Compound, Symmetry, System, Theory, Remark, Result
m-HfO2, -, "vacancy on the oxygen sublattice (V_O), charge -1, spin 1/2, on the O site with 4 Hf at a mean 2.20 Å, about C1 symmetry, nucleus: Hf with 6 O at 2.08 to 2.26 Å, with the most spin", r2SCAN on HSE06 geometries, -, site spin magnetisation (Voronoi-cell integration) 0.237 electrons
diamond cubic Si, Fd-3m, "interstitial Fe next to interstitial H, charge 0, spin 3/2, about Cs symmetry, nucleus: Si with 4 Si at 2.36 to 2.39 Å, 2.94 Å from the atom with the most spin", r2SCAN on HSE06 geometries, -, site spin magnetisation (Voronoi-cell integration) -0.007 electrons
4H-SiC, -, "substitutional cobalt impurity at the silicon site (Co_Si), 4H polytype, charge 0, spin 1/2, on the hexagonal site of Si, about Cs symmetry, nucleus: Si with 4 C at 1.88 to 1.90 Å, 3.08 Å from the atom with the most spin, mean of 2 alike", HSE06, may be spin-contaminated, site spin magnetisation (Voronoi-cell integration) 0.000 electrons; s-projected spin magnetization within the atom's PAW sphere 0.002 electrons; atomic p spin population ρ_p (PAW sphere) 0.001 electrons; integrated d spin density inside the atomic PAW sphere -0.003 electrons